Computed values

Within r2SCAN+rVV10, the band of the bend of OH bonded to Si (the higher in wavenumber of 2 such; one mode per cell) at the reacting site after the step O-H* + SiMe3(OEt) → O-SiMe2(OEt)* + CH4 on a-SiO2 terminated by OH at an areal density of 4.1 nm⁻² (1.5 nm² cell) (remark: not checked against measurements; one small patch, and a learned potential made the glass; the product may have lower forms) is found to have an out-of-plane IR intensity per cell of 53 km/mol.